Calculated properties

* HfTiN2 (P4/mmm), Nb substituting for Hf, 1 in 8: SCAN DOS within ~0.4 eV of EF 0.382 states/eV per atom
* breithauptite (nickel antimonide) (P63/mmc), neutral V_Ni center, 48-atom supercell: PBE DOS within ~0.4 eV of EF 0.604 states/eV per atom
* Ga3NPAs (P3m1), Se_As center, substitution level 1/4: PBEsol DOS within ~0.4 eV of EF 0.088 states/eV per atom
* beta-nickel hydride: PBEsol DOS within ~0.4 eV of EF 0.485 states/eV per atom